{"formula": "monoclinic barium acetylide", "sg": "C2/c, #15", "xc": "DFT (r2SCAN)", "ε(0)": 10}
{"formula": "CaV2O(PO4)2", "sg": "Pnma", "case": "at 300 K", "xc": "r2SCAN+U", "intragrain lattice thermal conductivity along a for a grain size of 100 nm [W m⁻¹ K⁻¹]": 1.9, "intragrain lattice thermal conductivity along b for a grain size of 100 nm [W m⁻¹ K⁻¹]": 2.4, "lattice contribution to the thermal conductivity along c within one grain of size 100 nm [W m⁻¹ K⁻¹]": 1.1}